compound	space group	system	theory	remark	result
CH<sub>3</sub>C(CH<sub>2</sub>)(CH<sub>3</sub>)NH<sub>2</sub>/Pt(111)	-	-	optB88-vdW//rev-vdW-DF2	the same calculation in rev-vdW-DF2 missed its lab check	formation energy (against CH4(g), NH3(g) and H2(g)) 1.41 eV
rutile GeO<sub>2</sub>	No. 136	Os<sub>Ge</sub> center, in its lowest form at each charge	HSE	the spin is unsure; not checked against measurements	transition level above valence band (+1/0) 1.69 eV; pressure coefficient of the transition level's height above the valence band (+1/0) -1 meV/GPa; pressure coefficient of the transition level's depth below the conduction band (+1/0) 54 meV/GPa